{"compound": "Cu5AsBr12", "space_group": "C2/m", "method": "r2SCAN+U+rVV10", "net magnetic moment μ [μB per atom]": 0.00}
{"compound": "Tl2UTe2O8", "space_group": "P-1", "method": "r²SCAN", "density of states effective mass for electrons [m_e]": 26, "N_c at 300 K [cm⁻³]": 3.3e+21, "splitting between the lowest and second-lowest conduction bands [eV]": 0.10, "hole effective mass [m_e]": 3.3, "DOS effective mass m*_DOS (holes) [m_e]": 4.6, "hole effective density of states (Nv) at 300 K [cm⁻³]": 2.5e+20}